RuNbO4 (I41md) by r2SCAN -> rms displacement along one axis at 298 K (Ru) 0.053 Å, rms displacement along one axis at 298 K (Nb) 0.065 Å, rms displacement along one axis at 298 K (O) 0.073 Å
MgGaF5 (#19) by r2SCAN -> rms displacement along one axis at 298 K (Mg) 0.086 Å, rms displacement along one axis at 298 K (Ga) 0.078 Å, rms displacement along one axis at 298 K (F) 0.099 Å
FeOSe (#14) by r2SCAN -> rms displacement along one axis at 298 K (Fe) 0.096 Å, rms displacement along one axis at 298 K (O) 0.093 Å, rms displacement along one axis at 298 K (Se) 0.084 Å
Ba2InO3F (#129) by r2SCAN -> rms displacement along one axis at 298 K (Ba) 0.092 Å, rms displacement along one axis at 298 K (In) 0.074 Å, rms displacement along one axis at 298 K (O) 0.115 Å, rms displacement along one axis at 298 K (F) 0.163 Å
RbSO2F (P21/m) by r2SCAN -> rms displacement along one axis at 298 K (Rb) 0.160 Å, rms displacement along one axis at 298 K (S) 0.157 Å, rms displacement along one axis at 298 K (O) 0.188 Å, rms displacement along one axis at 298 K (F) 0.215 Å
La3Os2O10 (#12) by r2SCAN -> rms displacement along one axis at 298 K (La) 0.079 Å, rms displacement along one axis at 298 K (Os) 0.059 Å, rms displacement along one axis at 298 K (O) 0.086 Å
BaZnSi3O8 (P-1) by r2SCAN -> rms displacement along one axis at 298 K (Ba) 0.108 Å, rms displacement along one axis at 298 K (Zn) 0.091 Å, rms displacement along one axis at 298 K (Si) 0.080 Å, rms displacement along one axis at 298 K (O) 0.114 Å
AgZnAlF6 (P-31c) by r2SCAN -> rms displacement along one axis at 298 K (Ag) 0.128 Å, rms displacement along one axis at 298 K (Zn) 0.117 Å, rms displacement along one axis at 298 K (Al) 0.107 Å, rms displacement along one axis at 298 K (F) 0.134 Å
Mg2TaVO6 (#146) by r2SCAN+U -> rms displacement along one axis at 298 K (Mg) 0.074 Å, rms displacement along one axis at 298 K (Ta) 0.056 Å, rms displacement along one axis at 298 K (V) 0.059 Å, rms displacement along one axis at 298 K (O) 0.073 Å
orthorhombic perovskite NaTaO3 (#62) by r2SCAN -> rms displacement along one axis at 298 K (Na) 0.117 Å, rms displacement along one axis at 298 K (Ta) 0.061 Å, rms displacement along one axis at 298 K (O) 0.085 Å
FeTi2O5 (#15) by r2SCAN+U -> rms displacement along one axis at 298 K (Fe) 0.075 Å, rms displacement along one axis at 298 K (Ti) 0.070 Å, rms displacement along one axis at 298 K (O) 0.078 Å
paralstonite BaCa(CO3)2 by r2SCAN -> rms displacement along one axis at 298 K (Ba) 0.090 Å, rms displacement along one axis at 298 K (Ca) 0.092 Å, rms displacement along one axis at 298 K (C) 0.090 Å, rms displacement along one axis at 298 K (O) 0.113 Å
Gd7O12 (#148) by r2SCAN -> rms displacement along one axis at 298 K (Gd) 0.087 Å, rms displacement along one axis at 298 K (O) 0.101 Å
ScSbSe3 (#11) by r2SCAN+rVV10 -> rms displacement along one axis at 298 K (Sc) 0.099 Å, rms displacement along one axis at 298 K (Sb) 0.107 Å, rms displacement along one axis at 298 K (Se) 0.101 Å
TmP5 (P21/m) by r2SCAN -> rms displacement along one axis at 298 K (Tm) 0.078 Å, rms displacement along one axis at 298 K (P) 0.081 Å
Sr2Cu2ZrSe5 (#12) by r2SCAN -> rms displacement along one axis at 298 K (Sr) 0.128 Å, rms displacement along one axis at 298 K (Cu) 0.124 Å, rms displacement along one axis at 298 K (Zr) 0.104 Å, rms displacement along one axis at 298 K (Se) 0.100 Å
Fe3B2 (P4/mbm) by r2SCAN -> rms displacement along one axis at 298 K (Fe) 0.055 Å, rms displacement along one axis at 298 K (B) 0.066 Å
Lu6Ge4O17 (#13) by r2SCAN -> rms displacement along one axis at 298 K (Lu) 0.070 Å, rms displacement along one axis at 298 K (Ge) 0.065 Å, rms displacement along one axis at 298 K (O) 0.089 Å
Li2FeF5 (#15) by r2SCAN+U -> rms displacement along one axis at 298 K (Li) 0.135 Å, rms displacement along one axis at 298 K (Fe) 0.088 Å, rms displacement along one axis at 298 K (F) 0.113 Å
Er5Sb3 (#193) by r2SCAN+rVV10 -> rms displacement along one axis at 298 K (Er) 0.083 Å, rms displacement along one axis at 298 K (Sb) 0.080 Å
Al4Sb3As (#215) by r2SCAN+rVV10 -> rms displacement along one axis at 298 K (Al) 0.100 Å, rms displacement along one axis at 298 K (Sb) 0.094 Å, rms displacement along one axis at 298 K (As) 0.092 Å
EuMg2Bi2 (#164) by r2SCAN+rVV10 -> rms displacement along one axis at 298 K (Eu) 0.112 Å, rms displacement along one axis at 298 K (Mg) 0.117 Å, rms displacement along one axis at 298 K (Bi) 0.103 Å
TiSnO4 (#119) by r2SCAN -> rms displacement along one axis at 298 K (Ti) 0.072 Å, rms displacement along one axis at 298 K (Sn) 0.060 Å, rms displacement along one axis at 298 K (O) 0.085 Å
double perovskite Cs2NaYCl6 by r2SCAN+rVV10 -> rms displacement along one axis at 298 K (Cs) 0.171 Å, rms displacement along one axis at 298 K (Na) 0.128 Å, rms displacement along one axis at 298 K (Y) 0.108 Å, rms displacement along one axis at 298 K (Cl) 0.185 Å
CrPS4 (C2/m) by r2SCAN+rVV10 -> rms displacement along one axis at 298 K (Cr) 0.091 Å, rms displacement along one axis at 298 K (P) 0.092 Å, rms displacement along one axis at 298 K (S) 0.104 Å
ZnCo3O7 (#148) by r2SCAN+U -> rms displacement along one axis at 298 K (Zn) 0.080 Å, rms displacement along one axis at 298 K (Co) 0.063 Å, rms displacement along one axis at 298 K (O) 0.076 Å
Pr4Si3S12 (#161) by r2SCAN -> rms displacement along one axis at 298 K (Pr) 0.113 Å, rms displacement along one axis at 298 K (Si) 0.091 Å, rms displacement along one axis at 298 K (S) 0.109 Å
NiAs-type CrSb (#194) by r2SCAN -> rms displacement along one axis at 298 K (Cr) 0.078 Å, rms displacement along one axis at 298 K (Sb) 0.079 Å
alpha-Gd2S3 by r2SCAN -> rms displacement along one axis at 298 K (Gd) 0.083 Å, rms displacement along one axis at 298 K (S) 0.086 Å
BiIn2Se4 (#126) by r2SCAN+rVV10 -> rms displacement along one axis at 298 K (Bi) 0.125 Å, rms displacement along one axis at 298 K (In) 0.132 Å, rms displacement along one axis at 298 K (Se) 0.126 Å
A15 V3Si (#223) by r2SCAN -> rms displacement along one axis at 298 K (V) 0.071 Å, rms displacement along one axis at 298 K (Si) 0.070 Å
Ga2P3O9F3 (#176) by r2SCAN -> rms displacement along one axis at 298 K (Ga) 0.088 Å, rms displacement along one axis at 298 K (P) 0.079 Å, rms displacement along one axis at 298 K (O) 0.109 Å, rms displacement along one axis at 298 K (F) 0.128 Å